First-principles data

We ran r²SCAN+rVV10 shifted to the HSE06 gap on C12H24MnN10O8 (No. 2) and found that its refractive index in the long-wavelength limit is 1.65, its electronic contribution to the dielectric constant is 2.74, its refractive index at a wavelength of 589 nm is 1.68, its Δn(λ → ∞) is 0.329, its birefringence at 589 nm is 0.361 and its νd is 33.